First-principles data

low-cristobalite SiO2(101) bearing 4.9 OCH3/nm², recoil ejection of SiO(CH3) from the surface, center-of-mass impulse on SiO(CH3) along the outward normal, with its Si atom 3.33 Å below the highest atom and 3 Si-O bonds to the substrate, cell area 1.63 nm², T = 0 K by r2SCAN (remark: on a coarse k-mesh that may miss the band edges) -> calculated electronic band gap of the surface slab before the recoil impulse 6.32 eV